Computed values

When Hf8C5 (R-3m) is calculated with DFT (r2SCAN), the volume per atom is 15.2 Å^3/atom. When Y2IrO6 (P2_1/c, monoclinic) is calculated with DFT (r2SCAN), the shear elastic modulus is 40 GPa and the Young's modulus is 100 GPa.